Calculated properties

Q: What does ωB97M-V//r2SCAN+rVV10 give for NH2 on the fully Si–H terminated Si(111) surface (adsorbed as the whole molecule, 0.87 per square nanometre) (remark: not checked against measurements; at best metastable, as a reacted form is lower in r2SCAN+rVV10; a bond of the surface opens)?
A: The adsorption energy (negative if bound) is -1.18 eV.

Task: estimate the r2SCAN+rVV10 result for (3-dimethylaminopropyl)dimethylindium adsorbed on bare β-Ga2O3(010) (adsorbed as the whole molecule, 0.73 per square nanometre) (remark: not checked against measurements; partly dissociated, with a bond stretched by over 18%; the surface is metastable, as it has a lower form; at best metastable, as a reacted form is lower in r2SCAN+rVV10).
Answer: adsorption energy (negative if bound) -3.32 eV

Task: estimate the rev-vdW-DF2//r2SCAN+rVV10 result for AlMe2(OiPr) adsorbed on hydroxylated monoclinic ZrO2(-111), with 4.5 bridging OH per nm² (adsorbed as the whole molecule, 0.75 per square nanometre) (remark: not checked against measurements; counts from the monomer, though the vapour can be largely dimers; a bond of the surface opens).
Answer: adsorption energy (negative if bound) -2.71 eV

Q: What does RPBE//rev-vdW-DF2 give for Si3H8* on Si-terminated CoSi2(111) precovered by CH2CHCH2* at 6.3 nm⁻² (slab area 1.12 × 10⁻¹⁴ cm² per cell) (remark: the same calculation in rev-vdW-DF2 missed its lab check on clean surfaces; the surface itself rearranges; the search may have missed a lower arrangement of the layer)?
A: The adsorption energy (negative if bound) is 0.23 eV and the change in adsorption energy from the clean surface (positive if weaker) is -0.05 eV.

Q: What does rev-vdW-DF2 give for SiMe3(NMe2) adsorbed on Ir(111), with a quarter layer of O in fcc hollows (2×2) (adsorbed as the whole molecule, 0.98 per square nanometre) (remark: not checked against measurements; at best metastable, as a reacted form is lower in r2SCAN+rVV10)?
A: The adsorption energy (negative if bound) is -1.17 eV.

Q: What does RPBE-D3//r2SCAN+rVV10 give for Sb(SiMe3)3 adsorbed on hydroxylated α-Al2O3(0001), with 15.3 bridging OH per nm² (adsorbed as the whole molecule, 0.73 per square nanometre) (remark: not checked against measurements)?
A: The adsorption energy (negative if bound) is -1.05 eV.

Task: estimate the ωB97M-V//r2SCAN+rVV10 result for AlMe3 adsorbed on AlN(10-10), with one F on each top Al and one H on each top N (coverage 1.08 per nm², intact) (remark: not checked against measurements; counts from the monomer, though the vapour can be largely dimers).
Answer: adsorption energy (negative if bound) -0.96 eV

Task: estimate the optB88-vdW//rev-vdW-DF2 result for Si2Cl6 adsorbed on Si-terminated IrSi(011) (axes b < a < c) (remark: the same calculation in rev-vdW-DF2 missed its lab check).
Answer: adsorption energy (negative if bound) -0.72 eV and formation energy (against HCl(g), SiH4(g) and H2(g)) -5.63 eV